Calculated properties

According to r²SCAN+rVV10, the reaction Hf(NMe2)4 → C8H23HfN4* + H* (by C-H scission; Hf(NMe2)4 = tetrakis(dimethylamido)hafnium) at a full inhibitor layer of hexafluoroacetylacetone (enol) (bound by Hhfac → C5HO2F6* + ½ H2; 2.5 per nm²), less one molecule per cell, on clean Ru(0001) (A = 1.57 nm² per cell) has a partial charge of the reacting Ru atom at the transition state from Bader analysis of 0.04 e, a partial charge of the reacting C atom at the transition state from Bader analysis of 0.49 e and a partial charge of the reacting H atom at the transition state from Bader analysis of -0.15 e.